amorphous Zr2Al2O7, Cr on Al's site, mean over sites by r2SCAN meta-GGA (remark: the same calculation in HSE06 failed its lab check; a learned potential made the glass) => charge-state transition level (2+/3+) referenced to the VBM 0.00 eV, charge-state transition level (+/2+) referenced to the VBM 0.37 eV, charge-state transition level (0/+) referenced to the VBM 1.17 eV, acceptor ionization energy (−/0) 3.16 eV, charge-state transition level (+/3+) referenced to the VBM 0.18 eV, charge-state transition level (0/2+) referenced to the VBM 0.77 eV